At the a collision-limit estimate on ωB97M(2)//PBE0-D3(BJ) with Lindemann falloff level, the gas-phase reaction CH3N(CH3)CH2CHNCH3 → CH3N(CH3)CH2CHN + CH3 (remark: not checked against measurements) shows an upper-limit log10 k (k in s⁻¹) at 300 °C with 100 Pa of N2 as bath gas of -10.1.

At the B3LYP-D4/C-PCM level, the transition state in the aqueous oxidation of the Ge-H bond of GeH(GeH3)(OH)-H (a cluster model of germanium) by peracetic acid (3 further explicit waters, etchant at 1 mol/L, one-step oxidation; at this point: Ge-O forms, H-O forms, Ge-H breaks, O-O breaks and 2 H transfers) shows a distance between the central Ge and the leaving H of 1.632 Å, a magnitude of the unstable-mode frequency of 817 cm⁻¹, a length of the partially formed Ge-O bond of 2.972 Å and an angle θ between the incipient bond and the bond to the leaving group (LG) of 13 deg.

According to DFT-PBEsol, the band of the Si-C stretch of CH3 bonded to Si (mixed with the rock of CH3 bonded to Si; 2 modes per cell) at the reacting site after the step O-H* + SiMe3(NMe2) → O-SiMe3* + HNMe2 on 4H-SiC(0001), with one OH on each top Si atom (1.0 nm² cell) (remark: an idealized termination; the product may have lower forms) has a mean harmonic wavenumber weighted by IR intensity of 657 cm⁻¹.

According to DFT-r2SCAN, titanium(III) nitride (space group Fm-3m, No. 225) (pure shear stress on the (110) plane in the [1-10] direction) (remark: past the first instability in r2SCAN) has a Ti-N bond length (most elongated bond of this type) under a shear strain of 14% of 2.303 Å, a Ti-N bond length (most elongated bond of this type) under a shear strain of 17.5% of 2.362 Å, a Ti-N bond length (most elongated bond of this type) under a shear strain of 21% of 2.423 Å and a Ti-N bond length (most elongated bond of this type) under a shear strain of 24.5% of 2.487 Å.

According to binary-encounter-Bethe (BEB) theory on Hartree-Fock orbitals with an ωB97M-V threshold, gaseous Hf(NMe2)3(NEtMe) (name: tris(dimethylamido)(ethylmethylamido)hafnium) (remark: not checked against measurements; Hartree-Fock's electronic state may differ from DFT's) has a maximum of the total ionization cross section σ_ion(E) for electron collisions of 38.3 Å² and an electron energy at the peak of the ionisation cross section of 76 eV.

At the TASK on r2SCAN geometries level, the (111) coherent twin boundary in boron monoarsenide (space group F-43m, No. 216) (rotational twin, periodic images 36 Å apart) (remark: not checked against measurements; a shift away from the gap comes only from the repetition) shows a calculated band-gap shrinkage of -0.027 eV, a VBM shift relative to the perfect crystal of 0.022 eV and a conduction band minimum relative to that of the pristine bulk of 0.049 eV.

According to r2SCAN-D4//ωB97X-D3(BJ), the gas-phase dissociative ionization e⁻ + AsH2(OtBu) → AsH2 + OtBu⁺ (rearranged) + 2 e⁻ (remark: not checked against measurements) has a thermodynamic threshold (T = 0 K) of 8.51 eV.

According to ωB97M-V//r2SCAN+rVV10, the reaction Ge2H6(g) + Cl* → GeH3* + GeH3Cl(g) (exchange with a surface group; the two bonds swap partners) at a surface Ge atom next to Ge on Cl-covered Si(001)-2×1 (2.36 nm² cell) (remark: not checked against measurements) has an activation energy from the adsorbed state of 2.15 eV, an ETS − E(separated reactants) of 1.87 eV and an activation energy of the reverse reaction starting from the adsorbed products of 2.36 eV.